tetragonal Ta-Ni compound TaNi2 [I4/mmm, no. 139]; GGA-PBE; electronic density of states near the Fermi level (within about 0.2 eV): 0.451 states/eV per atom; mean Fermi velocity ⟨v_F⟩: 4.061 10⁵ m/s; directionally averaged bare plasma frequency: 4.117 eV; ω_p (basal plane): 4.257 eV; free-carrier plasma energy in the c direction: 3.824 eV; ρ × λ (directional average): 13.41 10⁻¹⁶ Ω m²
rhombohedral scandium indium nitride (ScInN2) [R-3m, no. 166], -2.4% (0001) biaxial strain; GGA-PBEsol; lattice parameter a: 3.171 Å; lattice constant c: 15.77 Å; ρ: 6.816 g/cm^3; average nearest-neighbour interatomic distance: 2.234 Å; minimum first-shell distance around In: 2.294 Å; maximum first-shell In–neighbour separation r_max: 2.294 Å